Q: What does r2SCAN+U+rVV10 give for CuMnBr6 [C2/m]?
A: The field gradient Vzz (Cu) is -12.8 ×10²¹ V/m², the field gradient's asymmetry (Cu) is 0.05, the quadrupole coupling size (Cu) is 68.2 MHz, the highest NQR line (Cu) is 34.1 MHz, the field gradient Vzz (Mn) is -2.25 ×10²¹ V/m² and the field gradient's asymmetry (Mn) is 0.02.